Computed values

According to r2SCAN on HSE06 geometries, Os replacing Ga in alpha-GaN (charge +3, spin 1, about C3v symmetry, nucleus: Ga with 4 N at 1.91 to 2.09 Å, 3.24 Å from the atom with the most spin, mean of 3 alike) has a ⁶⁹Ga quadrupole coupling constant of 45.2 MHz and a net unpaired spin inside the atomic Voronoi polyhedron of 0.015 electrons.
At the r2SCAN on HSE06 geometries level, a complex of Ca replacing Ga and an O vacancy in monoclinic Ga$_2$O$_3$ (charge +3, spin 1, on the Ga site with 4 O at a mean 1.84 Å and the O site with 3 Ga at a mean 1.91 Å, about C1 symmetry, nucleus: Ga with 4 O at 1.81 to 1.91 Å, 1.91 Å from the atom with the most spin, mean of 2 alike) shows a ⁶⁹Ga quadrupole coupling constant of 29.0 MHz and a net unpaired spin inside the atomic Voronoi polyhedron of -0.008 electrons.